According to PBE0, Mg2Zn3SSe4 [R3m] (+1.6% biaxial strain in the (10-10) plane) has a calculated band gap of 3.1 eV.

At the r²SCAN level, tetragonal Ba₂TlSbO₆ [I4/m] (at 12 GPa) shows a calculated band gap of 1.4 eV.

According to MACE-MPA-0+D3(BJ) (machine-learned potential), GaS [R-3m] (-3% uniaxial strain along [11-20]) has a ΔE vs. the undeformed cell of 6.703 meV/atom and an axial stress under uniaxial loading (tensile positive) of -3.324 GPa.

According to HSE06+D3(BJ), monoclinic silver tetrachloroaurate (AgAuCl₄) [C2/c] has a calculated minimum direct band gap of 1.951 eV.